{"formula": "hcp Fe", "sg": "P63/mmc", "xc": "DFT (r2SCAN)", "elongation at peak tensile stress [%]": 24, "c-axis ideal tensile strength σ_ideal [GPa]": 34.7}
{"formula": "Y5Mg24", "sg": "I-43m", "xc": "DFT (r2SCAN)", "elongation at peak tensile stress [%]": 16, "theoretical tensile strength along a cube axis [GPa]": 7.09}
{"formula": "ZrAs", "sg": "Fm-3m", "xc": "DFT (r2SCAN)", "elongation at peak tensile stress [%]": 16, "theoretical tensile strength along a cube axis [GPa]": 17.9}
{"formula": "TaN", "sg": "P-62m", "xc": "DFT (r2SCAN)", "elongation at peak tensile stress [%]": 32, "c-axis ideal tensile strength σ_ideal [GPa]": 79.4}
{"formula": "Ta2Ga", "sg": "I4/mcm", "xc": "DFT (r2SCAN)", "elongation at peak tensile stress [%]": 20, "c-axis ideal tensile strength σ_ideal [GPa]": 24.2}
{"formula": "Li6CrH8", "sg": "Fm-3m", "xc": "DFT (r2SCAN)", "elongation at peak tensile stress [%]": 32, "theoretical tensile strength along a cube axis [GPa]": 5.46}
{"formula": "Mn5B3", "sg": "I4/mcm", "xc": "DFT (r2SCAN)", "elongation at peak tensile stress [%]": 20, "c-axis ideal tensile strength σ_ideal [GPa]": 29.69}
{"formula": "tetragonal spinel CuMn2O4", "xc": "DFT (r2SCAN)", "elongation at peak tensile stress [%]": 16, "theoretical tensile strength along a cube axis [GPa]": 15.9}
{"formula": "SrCu2Ga", "sg": "R-3m", "xc": "DFT (r2SCAN)", "elongation at peak tensile stress [%]": 20, "c-axis ideal tensile strength σ_ideal [GPa]": 9.99}
{"formula": "Zr3V3C", "sg": "Fd-3m", "xc": "DFT (r2SCAN)", "elongation at peak tensile stress [%]": 28, "theoretical tensile strength along a cube axis [GPa]": 27.3}
{"formula": "ScTi2Co3", "sg": "P4/mmm", "xc": "DFT (r2SCAN)", "elongation at peak tensile stress [%]": 28, "c-axis ideal tensile strength σ_ideal [GPa]": 27.1}
{"formula": "Ho3ScO6", "sg": "R-3", "xc": "DFT (r2SCAN)", "elongation at peak tensile stress [%]": 18, "c-axis ideal tensile strength σ_ideal [GPa]": 23.6}
{"formula": "MoP", "sg": "P-6m2", "xc": "DFT (r2SCAN)", "elongation at peak tensile stress [%]": 36, "c-axis ideal tensile strength σ_ideal [GPa]": 51.7}
{"formula": "ScHf2N3", "sg": "P-3m1", "xc": "DFT (r2SCAN)", "elongation at peak tensile stress [%]": 18, "c-axis ideal tensile strength σ_ideal [GPa]": 58.9}
{"formula": "Y6VO12", "sg": "R-3", "xc": "DFT (r2SCAN)", "elongation at peak tensile stress [%]": 8, "c-axis ideal tensile strength σ_ideal [GPa]": 12.2}
{"formula": "AlB2-type MgB2", "xc": "DFT (r2SCAN)", "elongation at peak tensile stress [%]": 20, "c-axis ideal tensile strength σ_ideal [GPa]": 30.3}